| crystal | space group | method | spin-orbit-induced spin splitting in the valence band [meV] | linear-in-k valence-band spin-splitting parameter [eV Å] | spin splitting ΔCB [meV] | k-linear conduction-band spin-splitting coefficient [eV Å] |
|---|---|---|---|---|---|---|
| HgMoO4 (mercuric molybdate) | C2/c | r²SCAN + SOC | 0.00 | 0.00 | 0.00 | 0.00 |